SevenNet-l3i5 (machine-learned potential) gives NiCo₄Rh₃ [Pm] an arithmetic mean of the Voigt and Reuss shear moduli of 78.37 GPa, an E_Hill of 211.5 GPa, a ν (Hill average) of 0.349, a longitudinal sound velocity vl (polycrystalline) of 5.750 km/s, a transverse elastic wave velocity in the polycrystal of 2.767 km/s and a ΘD (elastic) of 402.0 K.

PET-OMat-S (machine-learned potential) predicts that AuPd₂Lu₂YMg₃ [Amm2] has an arithmetic mean of the Voigt and Reuss shear moduli of 18.19 GPa, an E_Hill of 50.28 GPa, a ν (Hill average) of 0.382, a longitudinal sound velocity vl (polycrystalline) of 3.479 km/s, a transverse elastic wave velocity in the polycrystal of 1.520 km/s and a ΘD (elastic) of 183.5 K.

MACE-MPA-0 (machine-learned potential) gives Ga₂Ni₄La₂Ca [C2/m] an arithmetic mean of the Voigt and Reuss shear moduli of 21.18 GPa, an E_Hill of 57.54 GPa, a ν (Hill average) of 0.358, a longitudinal sound velocity vl (polycrystalline) of 3.844 km/s, a transverse elastic wave velocity in the polycrystal of 1.806 km/s and a ΘD (elastic) of 224.2 K.

PET-OMat-S (machine-learned potential) gives In₂NaAgS₄ [I-42m] an arithmetic mean of the Voigt and Reuss shear moduli of 14.48 GPa, an E_Hill of 39.06 GPa, a C11 of 52.22 GPa, a C12 of 39.28 GPa, a C13 of 35.68 GPa and a C33 of 62.61 GPa.

PET-OMat-S (machine-learned potential) gives Ga₄V₅ [I4/mmm] an arithmetic mean of the Voigt and Reuss shear moduli of 48.87 GPa, an E_Hill of 129.9 GPa, a C11 of 187.3 GPa, a C12 of 76.26 GPa, a C13 of 109.1 GPa and a C33 of 181.5 GPa.

SevenNet-l3i5+D3(BJ) (machine-learned potential) predicts that LiO₂Cl [P4₂/ncm] has an arithmetic mean of the Voigt and Reuss shear moduli of 10.68 GPa, an E_Hill of 26.44 GPa, a C11 of 26.20 GPa, a C12 of 10.39 GPa, a C13 of 12.88 GPa and a C33 of 27.34 GPa.

SevenNet-l3i5 (machine-learned potential) predicts that B2 NiTi [Pm-3m] (at 16 GPa) has an arithmetic mean of the Voigt and Reuss shear moduli of 28.88 GPa, an E_Hill of 83.57 GPa, a C11 of 273.3 GPa, a C12 of 256.8 GPa, a C44 of 61.96 GPa and a ν (Hill average) of 0.447. Experimentally, NiTi (B2, Pm-3m) at ambient pressure has a C11 of 180 GPa, a C12 of 150 GPa and a C44 of 40 GPa. Experimentally, NiTi (austenite, Pm-3m) at ambient pressure has a Young's modulus of 83 GPa (approximate) and a Poisson's ratio of 0.33. Experimentally, NiTi (phase not stated) at ambient pressure has a shear modulus of 27 GPa (parent (austenite) phase).

PET-OMat-S (machine-learned potential) predicts that Au₃Na₂KAsP [P1] has an arithmetic mean of the Voigt and Reuss shear moduli of 8.52 GPa, an E_Hill of 23.18 GPa, a max. Γ phonon freq. (computed cell) of 333.6 cm⁻¹, an energy relative to the ordered R3m structure of 0.911 meV/atom, a ν (Hill average) of 0.361 and a longitudinal sound velocity vl (polycrystalline) of 2.431 km/s.

PET-MAD-S 1.6 (machine-learned potential) gives AuNa₄I₂Cl [P-1] an arithmetic mean of the Voigt and Reuss shear moduli of 11.49 GPa, an E_Hill of 29.01 GPa, a ν (Hill average) of 0.262, a longitudinal sound velocity vl (polycrystalline) of 2.922 km/s, a transverse elastic wave velocity in the polycrystal of 1.659 km/s and a ΘD (elastic) of 179.3 K.

EAM (force field) gives PdPt₆Fe₅ [Cmmm] an arithmetic mean of the Voigt and Reuss shear moduli of 63.35 GPa, an E_Hill of 174.0 GPa, a ν (Hill average) of 0.374, a longitudinal sound velocity vl (polycrystalline) of 4.383 km/s, a transverse elastic wave velocity in the polycrystal of 1.968 km/s and a ΘD (elastic) of 279.9 K.

MACE-MPA-0 (machine-learned potential) gives Fe2PtNi9 [P4/mmm] an arithmetic mean of the Voigt and Reuss shear moduli of 97.30 GPa, an E_Hill of 253.2 GPa, a C11 of 293.1 GPa, a C12 of 172.3 GPa, a C13 of 168.7 GPa and a C33 of 303.6 GPa.

PET-OMat-S (machine-learned potential) predicts that In₂MgSiN₄ [I-42m] has an arithmetic mean of the Voigt and Reuss shear moduli of 73.27 GPa, an E_Hill of 187.1 GPa, a C11 of 214.0 GPa, a C12 of 97.00 GPa, a C13 of 114.3 GPa and a C33 of 180.4 GPa.

r2SCAN gives PbMnF₆ [P-1] (at the lattice parameters of MnSnF₆) an arithmetic mean of the Voigt and Reuss shear moduli of 11.38 GPa, an E_Hill of 28.22 GPa, a largest atomic spin magnetic moment of 2.572 μ_B, a ν (Hill average) of 0.239, a longitudinal sound velocity vl (polycrystalline) of 2.484 km/s and a transverse elastic wave velocity in the polycrystal of 1.454 km/s.

PET-OMAD-S (machine-learned potential) predicts that NbLi₂F₆ [P-31m] has an arithmetic mean of the Voigt and Reuss shear moduli of 31.64 GPa, an E_Hill of 80.59 GPa, a C11 of 93.72 GPa, a C12 of 32.64 GPa, a C13 of 46.22 GPa and a C33 of 98.45 GPa.

PET-OMat-S (machine-learned potential) predicts that Mo₃Zr [Fm-3m] has an arithmetic mean of the Voigt and Reuss shear moduli of 58.21 GPa, an E_Hill of 158.8 GPa, a C11 of 311.9 GPa, a C12 of 135.9 GPa, a C44 of 43.88 GPa and a ν (Hill average) of 0.364.

PET-MAD-S 1.6 (machine-learned potential) gives Ga₃Ti₅ [Cmmm] an arithmetic mean of the Voigt and Reuss shear moduli of 31.38 GPa, an E_Hill of 85.64 GPa, a ν (Hill average) of 0.365, a longitudinal sound velocity vl (polycrystalline) of 5.030 km/s, a transverse elastic wave velocity in the polycrystal of 2.321 km/s and a ΘD (elastic) of 309.1 K.